First-principles data

formula & symmetry & case & method & computed E$_g$^dir [eV] \\
\hline
Cu2HfSe2Te & C2/m & (110) surface, 3.8 Å film & hybrid DFT (HSE06) & 1.978 \\